Q: What does MACE-MPA-0 (machine-learned potential) give for Rh3Co4Ni [Pm]?
A: The cell volume per atom is 12.5 Å³ per atom.

Q: What does M06-SX give for CuCr5Se8 [F-43m]?
A: The theoretical band gap Eg is 0.00 eV.

Q: What does SevenNet-l3i5 (machine-learned potential) give for Ca2LaYCu2Se6 [Pm]?
A: The lowest ω_opt(Γ) (< 0 if imaginary) is 43.14 cm⁻¹.

Task: estimate the HSE06 hybrid DFT result for SnGeO3 [R-3].
Answer: theoretical direct band gap 3.925 eV

Task: estimate the PET-OMAD-S+D3(BJ) (machine-learned potential) result for ordered Sc0.5Ga0.25Al0.25N [Cm].
Answer: cell volume per atom 9.9 Å³ per atom

Q: What does r2SCAN meta-GGA give for V2AuAl [I4/mmm] (lattice parameters set to Ta2AuAl values)?
A: The density of states within about 0.2 eV of the Fermi energy is 0.896 states/eV per atom, the average electron speed at the Fermi level is 2.767 10⁵ m/s, the shear modulus (VRH average) is 43.93 GPa, the isotropic Young's modulus in the Voigt–Reuss–Hill (VRH) scheme is 112.1 GPa, the elastic stiffness coefficient c11 is 105.1 GPa and the elastic stiffness coefficient c12 is 81.54 GPa.

Task: estimate the SCAN result for FeGa2Al6 [P-62m].
Answer: theoretical band gap Eg 0.00 eV

Q: What does LAK give for delafossite CuAlO2 [R-3m] (+2% uniaxial strain along [0001])?
A: The E(ε) − E(0) is 6.520 meV atom⁻¹ and the axial stress under uniaxial loading (tensile positive) is 10.78 GPa.

Q: What does PET-OMat-S (machine-learned potential) give for GdCoIn5 [P4/mmm]?
A: The elastic stiffness coefficient c44 is 36.88 GPa, the Poisson's ratio (Hill) is 0.253, the polycrystalline longitudinal sound velocity is 3.770 km s⁻¹, the vt (polycrystal) is 2.168 km s⁻¹ and the θD^el is 252.6 K.

Q: What does HSE06@PBE give for Li2SiO3 [Cmc2_1]?
A: The theoretical band gap Eg is 7.06 eV.

Task: estimate the MVS result for CrFeNi6 [P4/mmm].
Answer: density of states within about 0.2 eV of the Fermi energy 0.978 states/eV per atom, spin polarization near EF 14.47 % and maximum local spin moment 3.119 Bohr magnetons

Task: estimate the r2SCAN meta-GGA result for ordered Hg0.8Zn0.2Se0.2Te0.8 [I-4m2] (-1% biaxial strain parallel to (001)).
Answer: a-axis lattice constant 4.484 Å, c lattice constant 32.50 Å, density 7.406 g/cm3, average nearest-neighbour interatomic distance 2.742 Å, distance from tellurium to the closest atom in its first coordination shell 2.671 Å and longest Te–neighbour distance in the first coordination sphere 2.833 Å

Q: What does r2SCAN+rVV10 give for CaAg2S2 [P-3m1]?
A: The ΔEf is -1.07 eV atom⁻¹.

Task: estimate the GGA-PBEsol result for TaNbPd [P4/nmm].
Answer: ΔEf -0.27 eV atom⁻¹

Q: What does r2SCAN+D3(BJ) give for C10H6Tl2F4N4 [C2/m]?
A: The average electron effective mass is 2.14 m0.

Task: estimate the GGA-PBEsol result for Si5C3 [P-4m2].
Answer: cell volume per atom 13.1 Å³ per atom